Simulation summary

When clean p(2×2) Si(100) with tilted (buckled) surface dimers and adsorbed SiH4 (coverage 0.85 per nm², reacted: split into SiH3 (on Si) and H (on Si), 1 Si-H bond opened) is calculated with r2SCAN+rVV10 (remark: this method missed its lab check; other products may be lower), the adsorption energy with surface reaction, referenced to the gas-phase molecule (exothermic negative) is -1.98 eV.
We ran r2SCAN+rVV10 on adsorbed ClF3 on bare Co(0001) (coverage 1.19 per nm², reacted: split into Cl (on Co) and 3 × F (on Co), 3 Cl-F bonds opened) (remark: this method missed its lab check) and found that its adsorption energy with surface reaction, referenced to the gas-phase molecule (exothermic negative) is -11.23 eV.
When HCOOH on clean monoclinic HfO2(-111) (coverage 0.76 per nm², reacted: split into CHO2 (on Hf) and H (on O), 1 O-H bond opened) is calculated with r2SCAN+rVV10 (remark: other products may be lower), the adsorption energy with surface reaction, referenced to the gas-phase molecule (exothermic negative) is -2.93 eV.
We ran r2SCAN+rVV10 on O2 adsorbed on TiN(111), with a full layer of O in the places of the next N, and H on one O in three (coverage 1.08 per nm², reacted: O2H (with H from the surface, on Ti)) (remark: not checked against measurements; an idealized termination; other products may be lower) and found that its adsorption energy with surface reaction, referenced to the gas-phase molecule (exothermic negative) is -2.66 eV.
We ran RPBE-D3//r2SCAN+rVV10 on ZnMe2 adsorbed on hydroxylated β-Ga2O3(010), with 5.8 terminal OH and 5.8 bridging OH per nm² (coverage 0.73 per nm², reacted: split into ZnCH3 (on O) and CH3 (on Ga), 1 Zn-C bond opened) (remark: not checked against measurements; other products may be lower) and found that its adsorption energy with surface reaction, referenced to the gas-phase molecule (exothermic negative) is -1.09 eV.
We ran rev-vdW-DF2 on trisilylamine adsorbed on bare Ru(0001) (coverage 0.99 per nm², reacted: split into Si3NH6 (on Ru) and 3 × H (on Ru), 3 Si-H bonds opened) (remark: the same calculation in r2SCAN+rVV10 missed its lab check) and found that its adsorption energy with surface reaction, referenced to the gas-phase molecule (exothermic negative) is -7.30 eV.
When AlMe3 adsorbed on bare anatase TiO2(001) (coverage 0.78 per nm², reacted: split into AlCH3 (on O) and 2 × CH3 (on Ti), 2 Al-C bonds opened) is calculated with r2SCAN+rVV10 (remark: not checked against measurements; the real surface's reconstruction is left out; counts from the monomer, though the vapour can be largely dimers; other products may be lower), the adsorption energy with surface reaction, referenced to the gas-phase molecule (exothermic negative) is -4.05 eV.
When clean p(2×2) Ge(100) with tilted (buckled) surface dimers and adsorbed CH2 (coverage 0.78 per nm², reacted: its C on 2 Ge, inserted into a surface bond, and in the surface 1 Ge-Ge bond opened) is calculated with ωB97M-V//r2SCAN+rVV10 (remark: the same calculation in r2SCAN+rVV10 missed its lab check; other products may be lower), the adsorption energy with surface reaction, referenced to the gas-phase molecule (exothermic negative) is -4.25 eV.
We ran vdW-DF2 on CF2 adsorbed on bare Mo(110) (coverage 0.89 per nm², reacted: split into CF (on Mo) and F (on Mo), 1 C-F bond opened) (remark: the same calculation in r2SCAN+rVV10 missed its lab check; other products may be lower) and found that its adsorption energy with surface reaction, referenced to the gas-phase molecule (exothermic negative) is -4.49 eV.
When adsorption structure of CF on bare, non-hydroxylated α-Al2O3(0001) (coverage 0.73 per nm², reacted: split into C (on Al and O) and F (on Al), 1 C-F bond opened) is calculated with r2SCAN+rVV10 (remark: not checked against measurements; other products may be lower), the adsorption energy with surface reaction, referenced to the gas-phase molecule (exothermic negative) is -2.81 eV.
We ran rev-vdW-DF2 on SiCl4 adsorbed on bare C54-TiSi2(001) (coverage 0.64 per nm², reacted: split into SiCl3 (on Si and Ti) and Cl (on Ti), 1 Si-Cl bond opened) (remark: not checked against measurements; the thin slab distorts; the surface is metastable, as it has a lower form; other products may be lower) and found that its adsorption energy with surface reaction, referenced to the gas-phase molecule (exothermic negative) is -2.85 eV.
We ran r2SCAN+rVV10 on SiCl4 on the GaN(0001) surface with 3/4 ML OH and 1/4 ML H2O on the top Ga atoms (coverage 0.95 per nm², reacted: split into SiOCl3 (with O from the surface, unbound) and Cl (on Ga), 1 Si-Cl bond opened) (remark: not checked against measurements; the slab has an unscreened polarization field; the surface is metastable, as it has a lower form; other products may be lower) and found that its adsorption energy with surface reaction, referenced to the gas-phase molecule (exothermic negative) is -1.69 eV.